According to PET-OMAD-S (machine-learned potential), ordered Zr0.375Ti0.625N (R-3m) has a bulk modulus K of 249 GPa.

According to r²SCAN, a neutral Y-on-In antisite in YSc2Pd4In (R-3m) (32-atom cell) has a largest displacement of a host atom of 0.080 Å.

According to r²SCAN, Sc3AgIn2 (P4/mmm) has a volume of 21.6 A^3/atom.

According to OFR2, a neutral Pt vacancy (site 3 of 3) in SnPt3SSe7 (P3m1) (48-atom cell, from the pure elements) (remark: doubtful: it includes the strain energy of another functional's geometry) has a ΔE_f of 3.27 eV.

According to r2SCAN+rVV10, a substitutional Sb impurity at the In site (site 1 of 2) in In3Te4 (R-3m) (1 in every 12 substituted) has an electronic DOS in a window of about ±0.4 eV centered on the Fermi energy of 0.264 states/eV per atom.

According to HSE, a substitutional K impurity at the Y site (8-fold site) in Y5Ge3 (P63/mcm) (1 in every 20 substituted) has an electronic DOS in a window of about ±0.4 eV centered on the Fermi energy of 0.333 states/eV per atom.

According to r²SCAN, Ti6CuNi (P4/mmm) has an electronic DOS in a window of about ±0.4 eV centered on the Fermi energy of 1.097 states/eV per atom and a mixing energy relative to Ti3Cu and Ti3Ni in the P4/mmm structure of 11.50 meV per atom.

According to HSE, Mg6STe5 (C2/m) has a volume of 24.5 A^3/atom.